Calculated properties

iron monoaluminide [Pm3̄m, No. 221], (211) facet, 16.2 Å slab, relaxed in the 1×1 cell, a cut that shares one atomic plane's atoms between the two sides, with Al outermost on one side and Fe on the other by DFT-r2SCAN (remark: a lower, probably false magnetic state was set aside) → work function (on the side cut with Al outermost) 3.91 eV, work function (on the side cut with Fe outermost) 4.39 eV